DFT results

[r2SCAN+rVV10] freestanding (010)-oriented ZrO2 thin film 4 cation layers thick, cut from the ferroelectric orthorhombic Pca2_1 phase, c-axis polarization, substitution of 2 F for one O on both sides of the slab (2 per side, cell area 27 Å²) (remark: not checked against measurements; it may have no barrier to the lower form; only metastable; the k-mesh can miss a band edge): ionisation energy on the higher-vacuum-level side = 9.65 eV, E_vac − E_VBM at the surface with the lower E_vac = 7.88 eV, electron affinity Eea of the termination with the higher vacuum energy = 5.36 eV, EA (lower-vacuum-level face) = 3.59 eV, calculated band gap (counting any surface states) = 4.29 eV
[DFT-r2SCAN] GaN (gallium nitride) (P6_3mc, no. 186), ordered Sc-for-Ga substitution (1 per 6 Ga sites), wurtzite, charge-neutral Ga5ScN6 supercell, space group P31m, uniaxial tension along [0001], other stress components relaxed: [2-1-10] lateral strain at a longitudinal tensile strain of 13.9% = -2.1 %, [2-1-10] lateral strain at a longitudinal tensile strain of 14.5% = -2.1 %, [2-1-10] lateral strain at a longitudinal tensile strain of 15% = -2.1 %, [2-1-10] lateral strain at a longitudinal tensile strain of 15.3% = -2.1 %, [2-1-10] lateral strain at a longitudinal tensile strain of 15.6% = -2.1 %, [2-1-10] lateral strain at a longitudinal tensile strain of 16.2% = -1.9 %